compound; space group; system; functional; surface energy per unit area [J/m^2]
orthorhombic NiPtCo4Fe4; #38; (010) surface plane, 5.4 Å film; PBEsol; 2.8